First-principles data

DFT-PBEsol run on ZrIrPt2 (P4/mmm, #123), Zr-site Na, 1/8 substitution finished: electronic density of states near the Fermi level (within about 0.4 eV) = 0.589 states/eV per atom
DFT-r2SCAN run on Pd3AuP8 (R-3) finished: electronic density of states near the Fermi level (within about 0.4 eV) = 0.350 states/eV per atom
DFT (LDA) run on Zr4AuGa (P4/mcc), neutral Ga interstitial, 24-atom cell finished: electronic density of states near the Fermi level (within about 0.4 eV) = 1.046 states/eV per atom
DFT-HSE06 run on CdI2-type hafnium ditelluride, Hf-site Sb, 1/9 substitution (remark: doubtful) finished: electronic density of states near the Fermi level (within about 0.4 eV) = 0.215 states/eV per atom